First-principles data

Au2Ag5Ti3C2 (P-3m1, no. 164)
functional: phonons alone in r²SCAN, at 300 K
electron mean free path λ at room temperature (r2SCAN): 18.1 nm